* ZnBe2Te3 (No. 119): DD-r²SCANH with spin-orbit coupling DD-r²SCANH direct–fundamental gap difference Eg,dir − Eg 0.05 eV
* ZrI2 (No. 194): DD-r²SCANH with spin-orbit coupling DD-r²SCANH direct–fundamental gap difference Eg,dir − Eg 0.79 eV